Compound, Space group, System, Theory, IP [eV]
cubic BaCuAs, P2_13, "(001) surface, 6.6 Å film", r²SCAN, 2.72